At the LDA level, Li2LaAlO4 in I-42m shows a static dielectric constant of 13.

According to GGA-PBEsol, RbSc<sub>2</sub>Cl<sub>7</sub> in Cmmm (under biaxial strain of +1.5% in the (001) plane) has a static dielectric constant of 16.

At the GGA-PBEsol level, Al4SeS5 in P1 shows a static dielectric constant of 9.

According to r2SCAN+D3(BJ), Sr2ZrPdO6 in Fm-3m has a static dielectric constant of 28.